Computed values

Crystal & Symmetry & Method & net spin moment [μB per atom] \\
\hline
Li$_2$NiSi & F-43m & GGA-PBEsol & 0.00 \\
TiSi39C40 & Cm & HSE06 & 0.00 \\
ordered Zr$_{0.5}$Ti$_{0.5}$Cl & R3m & vdW-DF-cx & 0.00 \\
NaTaTeO6 & Imma & r²SCAN & 0.00 \\
HfTi$_3$W$_2$Al$_2$ & Pn-3m & r²SCAN & 0.00 \\
Ti3Te2 & I4/mmm & GGA-PBEsol & 0.00 \\
Sr$_7$LaBi$_6$Br$_2$ & Cm & r2SCAN+rVV10 & 0.00 \\
TiV$_3$O & P4/mmm & GGA-PBEsol & 0.00 \\
Rb$_3$ReO$_5$ & P2$_1$2$_1$2$_1$ & r2SCAN0 & 0.00 \\
Hf2Nb3Cu2 & Cmmm & r²SCAN & 0.00 \\
MgGa2SiAs4 & I-42m & HSEsol & 0.00 \\
Mg4Cd2SeS5 & P3m1 & r²SCAN & 0.00 \\
SnGe2O6 & P42/mnm & HSE06 & 0.00 \\
LiIr$_2$SnSi$_2$ & P6$_3$/mmc & r²SCAN & 0.00 \\
Be3TiN3 & P63/mmc & r²SCAN & 0.00 \\
ScMgRuAu & F-43m & GGA-PBEsol & 0.00 \\